- Ta3WSe8 in Cm: r²SCAN+D3(BJ) mean spacing of neighbouring layers 6.438 Å
- VSnSe4 in C2/m: r²SCAN+D3(BJ) mean spacing of neighbouring layers 6.014 Å